Simulation summary

## YAgS2 (P3m1, no. 156)
PET-OMat-S (machine-learned potential) results
lowest optical phonon frequency at Γ (imaginary shown as negative): 54.70 cm-1

## TaNi7As2 (I4/mmm, no. 139)
GGA-PBEsol results
lowest optical phonon frequency at Γ (imaginary shown as negative): 91.15 cm-1

## Y3PdAg2 (P-3m1, no. 164)
GGA-PBEsol results
lowest optical phonon frequency at Γ (imaginary shown as negative): 42.37 cm-1

## MgCoAs (Pnma, no. 62)
GGA-PBEsol results
lowest optical phonon frequency at Γ (imaginary shown as negative): 97.44 cm-1

## BaVNiP2 (I-4m2, no. 119)
r²SCAN results
lowest optical phonon frequency at Γ (imaginary shown as negative): 85.55 cm-1

## MgZn4Se4Te (Cm)
GGA-PBEsol results
lowest optical phonon frequency at Γ (imaginary shown as negative): 50.68 cm-1

## Ta5WMo4 (P4/mmm, no. 123)
GGA-PBEsol results
lowest optical phonon frequency at Γ (imaginary shown as negative): 44.10 cm-1

## CaFe2SiP (I4mm, no. 107)
GGA-PBEsol results
lowest optical phonon frequency at Γ (imaginary shown as negative): 208.5 cm-1